We ran r²SCAN on HSE06 geometries on the point defect N_O in magnesia (#225) (charge +2, spin 1/2, about C2v symmetry, nucleus: Mg with 6 O at 2.04 to 2.29 Å, 3.06 Å from the atom with the most spin, mean of 2 alike) (remark: this charge is never the stable one) and found that its quadrupole coupling eQVzz/h of ²⁵Mg is 5.98 MHz and its net spin on the atom (in its Voronoi cell) is 0.005 electrons.
When the C_O–Mg_Si pair in alpha-quartz silicon dioxide (charge 0, spin 1, about C1 symmetry, nucleus: Mg with 4 O at 1.84 to 2.21 Å, part of the defect, 2.84 Å from the atom with the most spin) is calculated with HSE06 (remark: the ground state is unsure), the quadrupole coupling eQVzz/h of ²⁵Mg is -22.2 MHz, the field-gradient asymmetry η is 0.35, the net spin on the atom (in its Voronoi cell) is 0.008 electrons, the net s spin on the atom (in its PAW sphere) is 0.001 electrons, the net p spin on the atom (in its PAW sphere) is 0.001 electrons and the net d spin on the atom (in its PAW sphere) is 0.001 electrons.